First-principles data

We ran vdW-DF3-opt2 on La2Ni2GeAs in #187 and found that its electronic density of states near the Fermi level (within about 0.2 eV) is 0.654 states/eV per atom.
We ran LDA on infinite-layer SrCuO2 in P4/mmm (+3.6% uniaxial strain along [110], other dimensions held) and found that its electronic density of states near the Fermi level (within about 0.2 eV) is 0.195 states/eV per atom and its Fermi velocity averaged over the Fermi surface is 6.334 10⁵ m/s.
We ran rMS-RPBEl on Ti6Ga2C in #123 (uniaxial strain ε = -1% along [001]) and found that its electronic density of states near the Fermi level (within about 0.2 eV) is 0.972 states/eV per atom.
When SnSi3 in #187 is calculated with r2SCAN+rVV10, the electronic density of states near the Fermi level (within about 0.2 eV) is 0.097 states/eV per atom.
We ran HSE06 on Ca2PtP in #38 and found that its electronic density of states near the Fermi level (within about 0.2 eV) is 0.453 states/eV per atom, its Fermi velocity averaged over the Fermi surface is 3.958 10⁵ m/s, its Hill shear modulus is 30.94 GPa, its aggregate Young's modulus Y (VRH) is 79.69 GPa, its VRH Poisson's ratio is 0.288 and its isotropic aggregate VP is 4.358 km s⁻¹.
When Hf2GeN in P63/mmc (+2.4% biaxial strain in the (0001) plane, other dimensions held) is calculated with WC, the electronic density of states near the Fermi level (within about 0.2 eV) is 0.396 states/eV per atom.
We ran TM on Sr2LaNi in #99 (at the lattice parameters of Ca2LaNi) and found that its electronic density of states near the Fermi level (within about 0.2 eV) is 0.901 states/eV per atom and its Fermi velocity averaged over the Fermi surface is 2.503 10⁵ m/s.
When Ta2Cu2In in #139 is calculated with PBEsol, the electronic density of states near the Fermi level (within about 0.2 eV) is 0.935 states/eV per atom, the direction-averaged Drude plasma frequency is 4.891 eV, the bare in-plane plasma frequency ωp,ab is 5.220 eV, the bare c-axis plasma frequency ωp,c is 4.154 eV, the product of resistivity and electron mean free path, averaged over directions is 8.907 10⁻¹⁶ Ω m² and the in-plane ρλ product is 8.241 10⁻¹⁶ Ω m².
We ran SCAN+rVV10 on Pt5Cu in #189 and found that its electronic density of states near the Fermi level (within about 0.2 eV) is 1.458 states/eV per atom.
When TiMnTe4 in #164 (at a pressure of 0.5 GPa) is calculated with rVV10, the electronic density of states near the Fermi level (within about 0.2 eV) is 0.620 states/eV per atom, the spin polarisation near the Fermi level is -16.18 % and the highest spin magnetic moment among all atomic sites is 2.979 μ_B.
When W2Mo4RuCu in Pmmm is calculated with PBEsol, the electronic density of states near the Fermi level (within about 0.2 eV) is 1.086 states/eV per atom.
We ran WC on Nb2Zn in #139 and found that its electronic density of states near the Fermi level (within about 0.2 eV) is 0.850 states/eV per atom and its Fermi velocity averaged over the Fermi surface is 2.910 10⁵ m/s.
When MoB3 in R-3m (+2.4% biaxial strain in the (0001) plane) is calculated with HSE12s, the electronic density of states near the Fermi level (within about 0.2 eV) is 0.097 states/eV per atom, the total energy per atom referenced to zero strain is 19.99 meV atom⁻¹ and the mean biaxial stress (tension positive) is 14.48 GPa.
We ran optB88-vdW on ZrNbWPd in Immm and found that its electronic density of states near the Fermi level (within about 0.2 eV) is 0.778 states/eV per atom.
When Ca2Rh3As in #166 is calculated with r2SCAN-L, the electronic density of states near the Fermi level (within about 0.2 eV) is 0.521 states/eV per atom.
We ran HSE12 on hexagonal Pd2Ge in P-62m and found that its electronic density of states near the Fermi level (within about 0.2 eV) is 0.173 states/eV per atom.
When Si5C in #119 (at a pressure of 10 GPa) is calculated with r2SCAN, the electronic density of states near the Fermi level (within about 0.2 eV) is 0.045 states/eV per atom.
When GeSi3 in #148 (uniaxial strain ε = +0.5% along [0001]) is calculated with SG4, the electronic density of states near the Fermi level (within about 0.2 eV) is 0.146 states/eV per atom, the total energy per atom referenced to zero strain is 0.186 meV atom⁻¹ and the uniaxial stress σ (positive in tension) is 0.729 GPa.
We ran r2SCAN on AgCu2Br4 in I-4 (on the lattice of AgCu2I4) and found that its electronic density of states near the Fermi level (within about 0.2 eV) is 1.258 states/eV per atom.
We ran r2SCAN on Ta3WCo2 in Fmm2 (+1.5% biaxial strain in the (001) plane, other dimensions held) and found that its electronic density of states near the Fermi level (within about 0.2 eV) is 0.828 states/eV per atom, its total energy per atom referenced to zero strain is 11.16 meV atom⁻¹ and its mean biaxial stress (tension positive) is 7.752 GPa.
We ran HISS on Fe2Si in #164 and found that its electronic density of states near the Fermi level (within about 0.2 eV) is 0.196 states/eV per atom, its spin polarisation near the Fermi level is -12.11 % and its highest spin magnetic moment among all atomic sites is 3.147 μ_B.
When LaMgNi2Ga2 in #164 is calculated with HSEsol, the electronic density of states near the Fermi level (within about 0.2 eV) is 0.446 states/eV per atom, the Hill shear modulus is 40.41 GPa, the aggregate Young's modulus Y (VRH) is 105.6 GPa, the elastic stiffness constant C11 is 174.3 GPa, the elastic stiffness constant C12 is 65.83 GPa and the elastic stiffness constant C13 is 49.94 GPa.
When Mg3Y2La in #123 is calculated with PBEsol, the electronic density of states near the Fermi level (within about 0.2 eV) is 1.182 states/eV per atom, the Hill shear modulus is 21.32 GPa, the aggregate Young's modulus Y (VRH) is 54.45 GPa, the elastic stiffness constant C11 is 50.89 GPa, the elastic stiffness constant C12 is 36.22 GPa and the elastic stiffness constant C13 is 35.10 GPa.
When Cu3BS4 in #121 is calculated with LDA, the electronic density of states near the Fermi level (within about 0.2 eV) is 0.564 states/eV per atom.